DFT results

paraguanajuatite (Bi2Se3), two-dimensional (2D) nanosheet, layer count 2
functional: LDA
ionisation energy: 5.6 eV

ordered ZnS0.8Se0.2 (space group No. 44), (100) face, film 3.8 angstroms in thickness
functional: LDA
ionisation energy: 6.1 eV